crystal & space group & functional & remark & magnetic moment [μB/atom] \\
\hline
MgCoMn3O8 & P63mc & DFT (LDA) & not the ground state & 0.92 \\